Calculated properties

Compound, Symmetry, Case, Functional, Result
Cs₆ICl₅, P4/mmm, -, evGW0, calculated band gap 6.64 eV
Ca₅Pb₂O₈, Immm, (0 0 1)-oriented surface, DFT (r2SCAN), surface energy 0.62 J/m2
AlGeTe, P3m1, -, hybrid DFT (HSE06), calculated band gap 1.25 eV
Nb2WB2, P4/mbm, -, DFT-PBEsol, bulk modulus 291 GPa
BOBr, Pnma, -, rev-vdW-DF2, net moment 0.00 μB/atom
Mg₃AlSb₂P, C222₁, -, r2SCAN+rVV10, volume 26.3 Å³/atom
GdBi₁₇As₆Te₁₇S, P1, -, r2SCAN+rVV10, energy of formation -0.21 eV/atom
Mg8TiMo15O32, C2/m, -, r2SCAN+U, energy of formation -2.30 eV/atom